W5MoTe12 [P-62m], temperature: 300 by derived from AMSET without the carriers' screening of phonons (r2SCAN's bands fitted to HSE06's, with spin-orbit coupling), and from the phonons' Boltzmann equation (r2SCAN+rVV10) -> maximum n-type thermoelectric figure of merit at 900 K (κ_L scaled from 300 K) 0.93
Y5Co2Bi [I4/mcm] by DFT-PBEsol -> formation energy per atom -0.37 eV/atom